{"formula": "WSe2", "case": "free-standing 2D crystal, double layer, 180° relative rotation, Se facing a hollow of the other layer", "xc": "LDA", "E_vac − E_VBM [eV]": 5.29}
{"formula": "HfSSe", "case": "sheet, two layers, parallel, S over Hf", "xc": "PBE+D3(BJ)", "remark": "doubtful", "E_vac − E_VBM [eV]": 5.72}
{"formula": "CdI2", "case": "sheet", "xc": "PBE+D3(BJ)", "E_vac − E_VBM [eV]": 6.28}
{"formula": "PbI2", "case": "free-standing 2D crystal", "xc": "revPBE+D3", "E_vac − E_VBM [eV]": 6.33}
{"formula": "SnSSe", "case": "free-standing 2D crystal, two monolayers in the same orientation, sulfur above selenium", "xc": "LDA", "remark": "doubtful", "E_vac − E_VBM [eV]": 5.80}
{"formula": "SnS2", "case": "sheet, two layers, turned 180°, S over Sn", "xc": "PBE+D3(BJ)", "E_vac − E_VBM [eV]": 6.74}
{"formula": "SnO2", "case": "free-standing 2D crystal", "xc": "HSEsol", "E_vac − E_VBM [eV]": 9.71}
{"formula": "PtS2", "case": "free-standing 2D crystal, two monolayers in the same orientation, sulfur above sulfur", "xc": "MS2", "E_vac − E_VBM [eV]": 6.24}
{"formula": "In2SeS", "case": "free-standing 2D crystal, bilayer, one layer rotated by 180°, S directly above In", "xc": "PBE+D3(BJ)", "remark": "doubtful", "E_vac − E_VBM [eV]": 5.70}
{"formula": "MoSe2", "case": "free-standing 2D crystal, double layer, 180° relative rotation, Se facing a hollow of the other layer", "xc": "PBE+D3(BJ)", "E_vac − E_VBM [eV]": 5.06}
{"formula": "GeScSbSe4", "case": "free-standing 2D crystal, bilayer, 180° twist, Se on top of Se", "xc": "LDA", "E_vac − E_VBM [eV]": 5.17}
{"formula": "HfSe2", "case": "free-standing 2D crystal, bilayer, one layer rotated by 180°, Se directly above Hf", "xc": "PBE+D3(BJ)", "remark": "doubtful", "E_vac − E_VBM [eV]": 5.48}
{"formula": "CdBr2", "case": "free-standing 2D crystal, two monolayers in the same orientation, bromine above cadmium", "xc": "HSE06", "E_vac − E_VBM [eV]": 8.04}
{"formula": "Ga2TeSe", "case": "free-standing 2D crystal, double layer, 180° relative rotation, Se facing a hollow of the other layer", "xc": "HSE06@PBE", "remark": "doubtful", "E_vac − E_VBM [eV]": 5.09}
{"formula": "MoS2", "case": "sheet", "xc": "rSCAN", "E_vac − E_VBM [eV]": 6.17}
{"formula": "InTe", "case": "sheet", "xc": "PBE+D3(BJ)", "E_vac − E_VBM [eV]": 5.47}
{"formula": "GeBrI", "case": "sheet", "xc": "LDA", "remark": "doubtful", "E_vac − E_VBM [eV]": 6.68}
{"formula": "Sb2Se2Te", "case": "free-standing 2D crystal, two monolayers in the same orientation, selenium above selenium", "xc": "PBE+D3", "remark": "doubtful", "E_vac − E_VBM [eV]": 4.39}
{"formula": "BN", "case": "free-standing 2D crystal, two monolayers in the same orientation, nitrogen above nitrogen", "xc": "PBE+D2", "E_vac − E_VBM [eV]": 5.62}
{"formula": "WSSe", "case": "free-standing 2D crystal, two monolayers in the same orientation, sulfur above selenium", "xc": "PBE", "remark": "doubtful", "E_vac − E_VBM [eV]": 4.29}
{"formula": "MoSSe", "case": "sheet, two layers, parallel, S over a hollow", "xc": "rev-vdW-DF2", "remark": "doubtful", "E_vac − E_VBM [eV]": 4.69}
{"formula": "GeBi2SeTe3", "case": "free-standing 2D crystal", "xc": "PBEsol", "remark": "doubtful", "E_vac − E_VBM [eV]": 4.49}
{"formula": "LuTlPI", "case": "free-standing 2D crystal, two monolayers in the same orientation, thallium above lutetium", "xc": "vdW-DF-cx", "remark": "doubtful", "E_vac − E_VBM [eV]": 5.32}
{"formula": "InSe", "case": "free-standing 2D crystal", "xc": "PBE+D3(BJ)", "E_vac − E_VBM [eV]": 5.99}
{"formula": "WO2", "case": "free-standing 2D crystal, double layer, 180° relative rotation, O facing a hollow of the other layer", "xc": "PBE0@PBE", "E_vac − E_VBM [eV]": 6.92}
{"formula": "PtSe2", "case": "free-standing 2D crystal, bilayer, parallel stacking, Se above subsurface Se", "xc": "PBE+D3(BJ)", "E_vac − E_VBM [eV]": 4.80}
{"formula": "InS", "case": "free-standing 2D crystal, bilayer, one layer rotated by 180°, S directly above In", "xc": "HSE06@PBE", "E_vac − E_VBM [eV]": 6.60}
{"formula": "BiSbSe3", "case": "free-standing 2D crystal", "xc": "HSE06+D3(BJ)", "remark": "doubtful", "E_vac − E_VBM [eV]": 5.98}
{"formula": "MoTe2", "case": "sheet, two layers, turned 180°, Te over Te", "xc": "rev-vdW-DF2", "E_vac − E_VBM [eV]": 5.13}
{"formula": "ZrAsBr", "case": "free-standing 2D crystal, bilayer, one layer rotated by 180°, As directly above Br", "xc": "HSE06@PBE", "remark": "doubtful", "E_vac − E_VBM [eV]": 5.04}
{"formula": "ZrSSe", "case": "sheet", "xc": "PBE+D3(BJ)", "E_vac − E_VBM [eV]": 5.79}
{"formula": "HgGeSe2", "case": "sheet", "xc": "HSE06", "remark": "doubtful", "E_vac − E_VBM [eV]": 5.93}